## (-111)-oriented monoclinic HfO₂ after surface hydroxylation (2.3 × 10¹⁴ terminal and 2.3 × 10¹⁴ bridging OH groups/cm²), surface O atom (bonded to 3 Hf, and to Ga of the adsorbate; 1.4 Å below the adsorbate-free surface's top heavy atom) beside the adsorbed product of the step O-H* + Ga(NMe2)3 → O-Ga(NMe2)2* + HNMe2, adsorbate coverage of 0.76 per nm²
PBEsol ΔSCF on r2SCAN+rVV10 geometries results
remark: its lab check passed, but had no case like this; the product may have lower forms
O 1s BE (vs. E_vac of the adsorbate-free surface, one-point calibration to experiment): 535.36 eV
ΔEB(O 1s) relative to the substrate line: 0.01 eV

## α-cristobalite SiO₂(101) slab with single (Q3) silanols at a coverage of 4.9 nm⁻², surface O atom (bonded to Si, and to Sb of the adsorbate; 0.4 Å below the adsorbate-free surface's top heavy atom) beside the adsorbed product of the step O-Sb(NMe2)2* + H → O-Sb(NMe2)(NMeCH2)* + H2 (earlier: Sb(NMe2)3 binds at O-H and loses NMe2 as HNMe2), adsorbate coverage of 0.61 per nm²
HSE06 ΔSCF on r2SCAN+rVV10 geometries results
remark: its lab check passed, but had no case like this; the product may have lower forms; less sure, as electrons probably drifted into a level that the hole pulls down
O 1s BE (vs. E_vac of the adsorbate-free surface, one-point calibration to experiment): 536.73 eV
ΔEB(O 1s) relative to the substrate line: -1.22 eV